PBEsol on HSE06 bands+SOC predicts that Zn2SiO4 (space group I-42m) has a directionally averaged electron mobility at 300 K of 90.91 cm²/(V s), an electron mobility in the ab plane at 300 K of 90.52 cm²/(V s), a mobility of electrons parallel to the c axis at T = 300 K of 91.71 cm²/(V s), a longitudinal electron mobility (parallel to stress, 300 K) of 91.71 cm²/(V s) and a mean electron mobility transverse to the applied stress at 300 K of 90.52 cm²/(V s).